Computed values

When the (110) surface of hafnium aluminum carbide HfAlC2 (P4/mmm) (slab thickness = 11.3 Å) is calculated with DFT-r2SCAN, the work function Φ is 4.29 eV.